Hf3 O6 Sr1 [P4/mmm, No. 123]; r2SCAN+rVV10; ΔEf -2.92 eV per atom